{"formula": "reaction CH3OH* → CH3* + OH* on Ru(0001) precovered with 1.3 cod per nm²", "case": "1.59 nm² cell, cod: 1,5-cyclooctadiene", "xc": "r²SCAN+rVV10//rev-vdW-DF2", "remark": "the same calculation in rev-vdW-DF2 missed its lab check on clean surfaces' barriers; the clean surface's cell may differ in width", "transition-state energy relative to that on the clean surface, both referenced to the gas phase [eV]": -0.10}